Computed values

L21 CuAuZn₂ (110) surface / BEEF-vdW, on RPBE's structures / OH adsorption energy (BEEF-vdW) -0.18 eV / Cl adsorption energy (BEEF-vdW) -0.89 eV / BEEF-vdW adsorption energy difference E_ads(Cl) − E_ads(OH) -0.71 eV
tetragonal VNiAl (001) surface (P4mm, No. 99), slab: large / BEEF-vdW, on RPBE's structures / OH adsorption energy (BEEF-vdW) -1.21 eV